Simulation summary

formula & space group & method & static dielectric constant \\
\hline
BaSrBr$_4$ & Pmc2$_1$ & r²SCAN+rVV10 & 10 \\
Co$_3$RhP$_8$ & P1 & DFT (r2SCAN) & 30 \\
calcium scandium silicate garnet & - & DFT (r2SCAN) & 11 \\
YSBr & Pmmn & r²SCAN+rVV10 & 10 \\
Ba$_2$HfTe$_2$Se$_2$ & Pnma & r²SCAN+rVV10 & 13 \\
Na$_3$SbSeS$_3$ & R3m & DFT (r2SCAN) & 14 \\
Pb3Ta4O13 & R3m & hybrid DFT (HSE06) & 80 \\
Tl$_2$Ag$_2$ThTe$_4$ & C2/m & r²SCAN+rVV10 & 23 \\
CsCuSe4 & P212121 & r²SCAN+rVV10 & 9 \\
TaO$_2$(ClO$_2$) & P2$_1$ & DFT-PBE & 30 \\
CaSnP$_2$Se$_6$ & Pc & DFT (r2SCAN) & 21 \\
KICl$_2$ (potassium dichloroiodate(I)) & P4/mmm & r²SCAN+rVV10 & 9 \\